DFT results

With ωB97M-V//ωB97X-D3(BJ), we obtain for the gas-phase dissociation Ta(NtBu)(NMe2)2 → Ta(NMe2)2 + NtBu (remark: not checked against measurements) a bond dissociation energy D_0 of 5.82 eV.
Calculations on an O atom (bonded to 1 In, 1 Ga and 1 Zn; 3.72 Å from the defect) at interstitial H (charge -1; as H on metal; nearest metals Zn at 1.7 Å, Zn at 1.8 Å, Ga at 3.3 Å, In at 3.5 Å and In at 3.6 Å) in amorphous InGaZnO₄ with a low mass density of 5.24 g cm⁻³ with LAK on r2SCAN geometries (remark: such values missed their lab check; a learned potential made the glass; usually not the lowest form at this charge; includes a lasting rearrangement of the glass) yield a C_Q(¹⁷O) of 4.04 MHz.
With rev-vdW-DF2//r2SCAN+rVV10, we obtain for an inhibitor layer of aniline (bound by aniline + OH* → C6H6N* + H2O) on a-WO₃ with 4.1 OH/nm² (W native oxide model) (supercell area of 1.46 nm²) (remark: r2SCAN+rVV10 missed its lab check on layers' densities and losses; one patch of a glass that a learned potential made; this layer may not form) a ΔE per molecule added, θ = 0 → 0.7 nm⁻² of -0.04 eV, a ΔE per molecule added, θ = 0.7 → 1.4 nm⁻² of -0.17 eV, a ΔE per molecule added, θ = 1.4 → 2 nm⁻² of 0.05 eV, a ΔE per molecule added, θ = 2 → 2.7 nm⁻² of 0.17 eV and a ΔE per molecule added, θ = 2.7 → 3.4 nm⁻² of 0.59 eV.
Calculations on (La, Al) co-substituted perovskite CaTiO₃ (6 La on Ca sites and 6 Al on Ti sites per 8 formula units) (one quasi-random cell, stress-free, space group Amm2) with HSE06 on r2SCAN+rVV10 geometries (remark: not checked against measurements) yield a calculated VBM–CBM gap of 4.37 eV.
Calculations on the reaction Si-O + HCl → Si-Cl + H-O of one molecule with one Si-O bond in porous organosilicate glass (SiCOH) with two methyl groups to three Si (modelled as Si27C18O45H54) (at one 1.61 Å bond picked as typical, with the attacked Si bonded to 4 O, and the leaving O to 2 Si at an angle of 149° to the bond) with r2SCAN on r2SCAN+rVV10 geometries (remark: the same calculation in r2SCAN+rVV10 missed its lab check on reaction energies; the glass is a bond-switching model) yield an E(product) − E(empty glass) − E(free molecule) of 0.82 eV.
Calculations on the reaction Ru(CH2CHCHCH2)* → Ru* + CH2CHCHCH2* on Ru(0001) with RPBE//rev-vdW-DF2 yield a forward barrier E_a,fwd, referenced to the adsorbed reactant of 0.73 eV.
Calculations on a substrate-free HfO₂ film 6 cation layers thick, cut parallel to the (100) plane of the antipolar Pbca crystal (indexed in a 10.0 × 5.2 × 5.0 Å basis, double-sided H₂O adsorption, 2 per side per 26 Å² cell) with r2SCAN on r2SCAN+rVV10 geometries (remark: not checked against measurements) yield a ΔE vs. bulk m-phase (P21/c) and free H₂O at 0 K of 6.0 meV per cation and a ΔE_bulk of the parent phase relative to the m-phase (P21/c) of 44.1 meV per cation.
With PBEsol on HSE06 geometries, we obtain for Ge_N in beta-silicon nitride (charge +2, spin 1/2, on the N site with 3 Si at a mean 1.73 Å, about C1 symmetry, nucleus: N with 3 Si at 1.68 to 1.75 Å, 3.02 Å from the atom with the most spin) (remark: this charge is never the stable one) an isotropic hyperfine parameter A_iso of ¹⁴N of 15.6 MHz, a nitrogen-14 anisotropic hyperfine parameter (A∥ − a)/2 of 4.84 MHz, a ¹⁴N NQCC of -1.55 MHz and a net spin within the atom's Voronoi cell of 0.094 electrons.
With detailed balance with unit sticking on optB88-vdW//rev-vdW-DF2, we obtain for Al(C2H5)Cl2 adsorbed on Al-terminated RuAl(100) (remark: the same calculation in rev-vdW-DF2 missed its lab check on binding energies) a common logarithm of the desorption rate coefficient k_des in s⁻¹ at 200 °C of -6.1, a common logarithm of the desorption rate coefficient k_des in s⁻¹ at 300 °C of -2.0 and a common logarithm of the desorption rate coefficient k_des in s⁻¹ at 400 °C of 1.0.
With detailed balance with unit sticking on r2SCAN+rVV10//rev-vdW-DF2, we obtain for surface-bound AlBr on aluminum-terminated Al₃Ta(110) (remark: the same calculation in rev-vdW-DF2 missed its lab check on binding energies; the surface itself rearranges; some starts fell apart, so it may be short-lived) a common logarithm of the desorption rate coefficient k_des in s⁻¹ at 200 °C of -3.0, a common logarithm of the desorption rate coefficient k_des in s⁻¹ at 300 °C of 0.3 and a common logarithm of the desorption rate coefficient k_des in s⁻¹ at 400 °C of 2.6.
With HSE, we obtain for Ti_La in hexagonal lanthana in P-3m1 (most stable configuration of each charge state) (remark: the supercell may bias an open shell's anisotropy; not checked against measurements) a dΔE_f/dε for (001) in-plane biaxial strain (positive in tension), q = +2, ε_F = 0 at the VBM of 143 meV/%, a minimum ∂E_form/∂ε over orientations, uniaxial tension along [100] with lateral relaxation, charge state +2, Fermi level at E_v of -7 meV/% and a maximum strain derivative of the defect formation energy over orientations, uniaxial tension along [100], charge state +2, Fermi level at the VBM of 40 meV/%.
Calculations on (CH₃)₃CN loss from MoO((CH₃)₃CN)* to give MoO* + (CH₃)₃CN* on molybdenum (321) with optB88-vdW//rev-vdW-DF2 (remark: the same calculation in rev-vdW-DF2 missed its lab check) yield a forward barrier E_a,fwd, referenced to the adsorbed reactant of 0.74 eV.